Computed values

At the SevenNet-l3i5 (machine-learned potential) level, ordered Zr₀.₇₅Hf₀.₂₅O₂ (No. 25) shows a mean atomic volume of 11.6 Å³ per atom.
At the PBEsol level, Rb₂KVO₈ (No. 121) (remark: doubtful) shows a hole effective mass (harmonic mean over directions) of 3.925 m₀.
In experiments on Ru (P63/mmc), the C44 is 180.6 GPa (hcp), the Poisson's ratio is 0.25 (hcp, 298 K, annealed), the longitudinal speed of sound is 6530 m/s, the transverse speed of sound is 3740 m/s (hcp) and the Debye temperature is 600 K (0 K). At the PET-OMAD-S (machine-learned potential) level, hexagonal close-packed Ru shows an elastic stiffness constant C44 of 173.6 GPa, a Voigt-Reuss-Hill Poisson ratio ν_VRH of 0.254, a polycrystalline longitudinal sound velocity of 6.790 km/s, a polycrystalline transverse sound velocity of 3.900 km/s and a Debye temperature Θ_D from the average sound velocity of 544.1 K.
According to PBE, ordered Cd₂FeSe₁.₅Te₁.₅ (No. 6) has a magnetization M of 0.66 μB/atom.